{"compound": "gas-phase reaction In(OEt)3 + NH3 → In(NH2)(OEt)2 + EtOH", "method": "ωB97M-V//PBE0-D3(BJ)", "remark": "not checked against measurements; the saddle lies below the separated products; the reactants first form a complex; the barrier from the reactants' complex may be much higher", "ΔH‡ (298 K), one step, relative to separated reactants [kJ/mol]": -41.7, "one-step free-energy barrier at T = 298 K and p = 1 bar, measured from the isolated reactants [kJ/mol]": 7, "one-step free-energy barrier at T = 500 K and p = 1 bar, measured from the isolated reactants [kJ/mol]": 40, "one-step free-energy barrier at T = 700 K and p = 1 bar, measured from the isolated reactants [kJ/mol]": 72}
{"compound": "beta-Si3N4", "system": "interstitial iridium atom, net spin moment: 1 μB for charge +2, 2 μB for charge +1", "method": "HISS", "remark": "this method missed its lab check", "charge-state transition level (1+/2+) referenced to the VBM [eV]": 1.96, "charge-state transition level (1+/2+) under the CBM [eV]": 4.67}
{"compound": "a-GaZnO (Ga:Zn = 2:1)", "system": "Zn atom (neighbours O at 1.93, 1.94, 1.96 and 1.99 Å; nearest metal Ga at 3.02 Å; 4.93 Å from the defect) at an O vacancy (charge +1; the missing O was bonded to 2 Ga and 2 Zn; nearest metals Ga at 2.2 Å, Ga at 2.3 Å, Zn at 2.4 Å, Zn at 2.6 Å and Ga at 3.5 Å)", "method": "DFT-r2SCAN", "remark": "not checked against measurements; a learned potential made the glass; the isotropic part lacks core polarization; this form is never the stable one in HSE06", "⁶⁷Zn isotropic hyperfine parameter A_iso [MHz]": 9.9, "zinc-67 principal hyperfine parameter A of smallest magnitude [MHz]": 9.3, "principal ⁶⁷Zn hyperfine coupling constant of intermediate magnitude [MHz]": 9.4, "⁶⁷Zn hyperfine coupling Azz (largest-magnitude principal value) [MHz]": 11.0}
{"compound": "Hf(NEtMe)4 adsorbed on hydroxylated monoclinic HfO2(-111), with 2.3 terminal OH and 2.3 bridging OH per nm²", "system": "adsorbed without dissociation, 0.76/nm²", "method": "ωB97M-V//r2SCAN+rVV10", "remark": "not checked against measurements", "adsorption energy, defined as E(adsorbate/surface) − E(surface) − E(free adsorbate) [eV]": -2.80}
{"compound": "rock-salt HfN", "space_group": "Fm-3m", "system": "(001) top surface, current along [110], single crystal with fully diffuse surfaces", "method": "r2SCAN + a Boltzmann size-effect model", "remark": "not checked against measurements; its bulk resistivity comes from a calculation that missed its lab check", "film resistivity ρ at t = 5 nm, T = 295 K [μΩ·cm]": 20.3, "film resistivity ρ at t = 10 nm, T = 295 K [μΩ·cm]": 17.8, "film resistivity ρ at t = 20 nm, T = 295 K [μΩ·cm]": 16.5}
{"compound": "Ti3SiC2", "space_group": "P63/mmc", "system": "aluminum diffusing by the vacancy mechanism, on the Si sublattice, in a pair with one Si vacancy", "method": "DFT-r2SCAN", "remark": "not checked against measurements", "solute–vacancy binding energy (positive = attractive) [eV]": -0.02}
{"compound": "amorphous SiO2 with 4.1 OH/nm²", "system": "tricarbonyl(cycloheptatriene)molybdenum adsorbed on a full inhibitor layer of trimethoxy(propyl)silane (bound by Si(nPr)(OMe)3 + H* → SiC5H13O2* + CH4O; 2.8 per nm²), less one molecule per cell,, cell footprint 1.45 nm², gas pressure set to 10 Pa", "method": "transition-state theory on HSE06-D3(BJ)//r2SCAN+rVV10", "remark": "not checked against measurements; one patch of a glass that a learned potential made; the slab has a lower form; with estimated vibrations", "base-10 logarithm of the equilibrium fractional coverage of the intact adsorbate at 250 °C, without reactions": -5.3}
{"compound": "isolated Ar⁰–Se⁰ atom pair", "system": "lowest electronic state found, relative to the separated-atom limit", "method": "scalar-relativistic Hartree-Fock", "remark": "not checked against measurements", "pair potential V(r) at r = 0.5 Å [eV]": 1189.5, "pair potential V(r) at r = 0.6 Å [eV]": 659.4, "pair potential V(r) at r = 0.7 Å [eV]": 401.9, "pair potential V(r) at r = 0.8 Å [eV]": 263.3, "pair potential V(r) at r = 0.9 Å [eV]": 176.9, "pair potential V(r) at r = 1 Å [eV]": 119.2}
{"compound": "gas-phase electron-impact dissociative ionization e + ZrI2 → ZrI⁺ + I + 2e", "method": "PBE0-D3(BJ)//ωB97X-D3(BJ)", "remark": "not checked against measurements", "thermodynamic energy threshold E_thr at 0 K [eV]": 10.34}
{"compound": "bare Mo(110) surface", "system": "N atom (bonded to 3 C, and to Mo of the surface) of intact adsorbed NMe3, θ = 0.89 nm⁻²", "method": "PBEsol ΔSCF on r2SCAN+rVV10 geometries", "remark": "not checked against measurements", "core-level N 1s binding-energy shift (relative to N bonded to 3 C in gaseous NMe3, after adding the adsorbate-free surface's work function) [eV]": 0.28}
{"compound": "rearranged form of fluorinated wurtzite ZnO(10-10), with F, after replacing 2.2 O per nm² by 2 F each", "system": "reaction O(surface) + 2 HF(g) → 2 F(surface) + H2O(g), 1.34 nm² cell", "method": "HSE06//r2SCAN+rVV10", "remark": "not checked against measurements; a rebuilt layer, which a real surface needn't reach", "cumulative average reaction energy up to this coverage, starting from zero [eV]": -1.26, "mean energy change of the reaction on going from 1.5 nm⁻² to this coverage [eV]": -1.03}
{"compound": "gaseous VO(OiPr)", "system": "name: isopropoxooxovanadium", "method": "ωB97M-V//ωB97X-D3(BJ)", "remark": "the singlet is spin-contaminated, so the true gap is probably about twice this", "E(singlet) − E(triplet) [eV]": 0.41}
{"compound": "pristine Cu(111)", "system": "reaction Hf(OtBu)4 → C16H35HfO4* + H* (by C-H scission; Hf(OtBu)4 = tetrakis(tert-butoxo)hafnium) at a full inhibitor layer of butanethiol (bound by BuSH → C4H9S* + ½ H2; 6.1 per nm²), supercell area of 1.48 nm²", "method": "optB88-vdW//r2SCAN+rVV10", "remark": "not checked against measurements; a surface atom is drawn up, over an unknown barrier; from a constrained structure, not a true saddle", "ETS relative to the separated reactants [eV]": 3.18, "activation barrier relative to the adsorbed state [eV]": 4.08, "ΔETS = ETS(with inhibitor) − ETS(without inhibitor), best site on each surface [eV]": 3.03}
{"compound": "non-crystalline In–Ga–Zn oxide with [In]:[Ga]:[Zn] = 10:1:1", "system": "In atom (bonded to 6 O; 2.99 Å from the defect) at an O vacancy holding two H (charge 0; as two H on metals; the missing O was bonded to 3 In; nearest metals In at 1.7 Å, In at 2.3 Å, In at 2.3 Å, In at 3.1 Å and In at 3.6 Å)", "method": "HSE06 on r2SCAN geometries", "remark": "such values missed their lab check, which had only other elements; a learned potential made the glass", "¹¹⁵In quadrupolar coupling constant C_Q [MHz]": 198}
{"compound": "V_In–H complex near the a-HfO2/a-In2O3 interface", "system": "in the amorphous In2O3, 3.0 Å away from interface 1", "method": "TASK", "remark": "one site in one model; shallow levels aren't counted; includes a wider rearrangement of the stack", "most stable defect charge state with the Fermi energy at the amorphous In2O3 valence-band edge [e]": 4, "thermodynamically stable charge state for EF at the a-In2O3 CBM [e]": -2}
{"compound": "gas-phase dissociative ionization e⁻ + HfMeCl → HfCl⁺ + CH3 + 2 e⁻", "method": "PBE0-D3(BJ)//ωB97X-D3(BJ)", "remark": "not checked against measurements", "thermodynamic energy threshold E_thr at 0 K [eV]": 10.03}